Simulation summary

Compound; System; Method; Remark; Highest harmonic wavenumber of H [cm-1]; Bader charge of H [e]
an O vacancy holding one H in amorphous InGaZnO4 of low density (4.75 g/cm³); charge -1, with H bonded to In at 1.78 Å, and 2.72 Å from the nearest O; r²SCAN; "a learned potential made the glass; this method's wavenumbers just missed their lab check"; 1545; -0.42